Relaxed structures from a DFT study of CH2CNH adsorbed on Al-terminated NiAl(100)

They can include metastable forms and reference structures, such as a clean host or a free molecule. Learned potentials proposed many of the starting structures, and made any amorphous part.

A slab (Al48C2H3NNi36), relaxed in rev-vdW-DF2 with the first 48 atoms held:
90
Lattice="10.3862 0 0 -3.9947 9.5872 0 0 0 25" pbc="T T F"
Al 1.997 0.4 6
Al 5.992 1.198 6
Al -0.399 1.997 6
Al 3.595 2.796 6
Al 7.59 3.595 6
Al 1.198 4.394 6
Al 5.193 5.193 6
Al -1.198 5.992 6
Al 2.796 6.791 6
Al 6.791 7.59 6
Al 0.399 8.389 6
Al 4.394 9.188 6
Ni 0 0 7.44
Ni 3.995 0.799 7.44
Ni 7.989 1.598 7.44
Ni 1.598 2.397 7.44
Ni 5.593 3.196 7.44
Ni -0.799 3.995 7.44
Ni 3.196 4.794 7.44
Ni 7.19 5.593 7.44
Ni 0.799 6.392 7.44
Ni 4.794 7.19 7.44
Ni -1.598 7.989 7.44
Ni 2.397 8.788 7.44
Al 1.997 0.4 8.881
Al 5.992 1.198 8.881
Al -0.399 1.997 8.881
Al 3.595 2.796 8.881
Al 7.59 3.595 8.881
Al 1.198 4.394 8.881
Al 5.193 5.193 8.881
Al -1.198 5.992 8.881
Al 2.796 6.791 8.881
Al 6.791 7.59 8.881
Al 0.399 8.389 8.881
Al 4.394 9.188 8.881
Ni 0 0 10.321
Ni 3.995 0.799 10.321
Ni 7.989 1.598 10.321
Ni 1.598 2.397 10.321
Ni 5.593 3.196 10.321
Ni -0.799 3.995 10.321
Ni 3.196 4.794 10.321
Ni 7.19 5.593 10.321
Ni 0.799 6.392 10.321
Ni 4.794 7.19 10.321
Ni -1.598 7.989 10.321
Ni 2.397 8.788 10.321
Al 7.595 3.58 11.747
Al 6.783 7.626 11.749
Al 2.002 0.373 11.772
Al 5.996 1.222 11.773
Al -0.385 1.982 11.77
Al 3.619 2.806 11.775
Al 1.227 4.395 11.782
Al 5.154 5.189 11.761
Al -1.172 5.994 11.751
Al 2.772 6.788 11.79
Al 0.377 8.367 11.778
Al 4.379 9.203 11.773
Ni 7.17 5.621 13.037
Ni 4.002 0.783 13.228
Ni 1.661 2.361 13.189
Ni -0.79 3.985 13.177
Ni 4.784 7.199 13.22
Ni 2.336 8.826 13.199
Ni 10.362 0.013 13.288
Ni 8.028 1.61 13.302
Ni 5.644 3.265 13.298
Ni 0.794 6.346 13.341
Ni -1.636 7.906 13.334
Ni 3.195 4.812 13.357
Al 2.013 0.386 14.607
Al 5.984 1.226 14.613
Al -0.335 2.018 14.643
Al 3.631 2.777 14.615
Al 7.645 3.611 14.593
Al 1.183 4.316 14.647
Al -1.266 5.894 14.608
Al 2.799 6.852 14.637
Al 6.746 7.611 14.626
Al 0.376 8.379 14.628
Al 4.335 9.181 14.606
Al 5.228 5.232 14.655
N 7.857 5.009 15.99
C 6.615 5.769 16.052
C 6.638 6.98 16.759
H 8.254 4.847 16.926
H 5.694 7.455 17.037
H -2.867 7.278 17.342

A slab (Al48C2H3NNi36), relaxed in rev-vdW-DF2 with the first 48 atoms held:
90
Lattice="10.3862 0 0 -3.9947 9.5872 0 0 0 25" pbc="T T F"
Al 1.997 0.4 6
Al 5.992 1.198 6
Al -0.399 1.997 6
Al 3.595 2.796 6
Al 7.59 3.595 6
Al 1.198 4.394 6
Al 5.193 5.193 6
Al -1.198 5.992 6
Al 2.796 6.791 6
Al 6.791 7.59 6
Al 0.399 8.389 6
Al 4.394 9.188 6
Ni 0 0 7.44
Ni 3.995 0.799 7.44
Ni 7.989 1.598 7.44
Ni 1.598 2.397 7.44
Ni 5.593 3.196 7.44
Ni -0.799 3.995 7.44
Ni 3.196 4.794 7.44
Ni 7.19 5.593 7.44
Ni 0.799 6.392 7.44
Ni 4.794 7.19 7.44
Ni -1.598 7.989 7.44
Ni 2.397 8.788 7.44
Al 1.997 0.4 8.881
Al 5.992 1.198 8.881
Al -0.399 1.997 8.881
Al 3.595 2.796 8.881
Al 7.59 3.595 8.881
Al 1.198 4.394 8.881
Al 5.193 5.193 8.881
Al -1.198 5.992 8.881
Al 2.796 6.791 8.881
Al 6.791 7.59 8.881
Al 0.399 8.389 8.881
Al 4.394 9.188 8.881
Ni 0 0 10.321
Ni 3.995 0.799 10.321
Ni 7.989 1.598 10.321
Ni 1.598 2.397 10.321
Ni 5.593 3.196 10.321
Ni -0.799 3.995 10.321
Ni 3.196 4.794 10.321
Ni 7.19 5.593 10.321
Ni 0.799 6.392 10.321
Ni 4.794 7.19 10.321
Ni -1.598 7.989 10.321
Ni 2.397 8.788 10.321
Al -1.177 5.985 11.749
Al 1.975 0.392 11.77
Al 5.995 1.222 11.767
Al -0.404 1.973 11.799
Al 3.6 2.804 11.766
Al 7.6 3.58 11.771
Al 1.19 4.383 11.776
Al 5.184 5.194 11.768
Al 2.823 6.801 11.762
Al 6.792 7.601 11.762
Al 0.375 8.385 11.751
Al 4.397 9.205 11.789
Ni 7.205 5.6 13.133
Ni 3.968 0.781 13.188
Ni 1.62 2.392 13.223
Ni 0.871 6.411 13.181
Ni 2.343 8.827 13.176
Ni 5.624 3.242 13.27
Ni -0.84 3.942 13.318
Ni 3.178 4.804 13.282
Ni 4.852 7.188 13.265
Ni -1.645 7.981 13.292
Ni 6.393 9.512 13.339
Ni 7.971 1.619 13.354
Al -1.113 5.995 14.507
Al 2.015 0.417 14.625
Al 5.925 1.198 14.6
Al -0.358 1.949 14.64
Al 3.609 2.774 14.599
Al 1.19 4.397 14.614
Al 5.13 5.19 14.641
Al 2.803 6.85 14.606
Al 0.392 8.382 14.6
Al 4.326 9.17 14.61
Al 7.567 3.62 14.705
Al 6.816 7.525 14.75
C 6.337 5.46 16.25
N 7.249 4.482 16.404
C 6.515 6.788 16.756
H 5.595 7.335 16.999
H 7.992 4.672 17.093
H 7.338 6.972 17.464
